Calculations on the CsCl-type LaTl(111) surface in Pm-3m with r2SCAN+rVV10 yield a work function of 3.42 eV.
With r²SCAN, we obtain for the (110) surface of Pd6Hg2Sb in Cmmm a work function of 4.63 eV.
With r²SCAN, we obtain for the Ti2Ta2Ni11Te(001) surface in I-4m2 (NSP calculation) a work function of 4.38 eV.
With r2SCAN+rVV10, we obtain for the HgGeSe(110) surface in P21/m a work function of 4.08 eV.
With r²SCAN, we obtain for the Ta2Pt2C(0001) surface in P-3m1 a work function of 4.30 eV.
Calculations on the La4NiN2(010) surface in Cmcm with r²SCAN yield a work function of 2.59 eV.
With r²SCAN, we obtain for the Re2P(013) surface in Pnma a work function of 4.72 eV.
Calculations on the (100) surface of YPtGe in Pnma with r²SCAN yield a work function of 2.51 eV.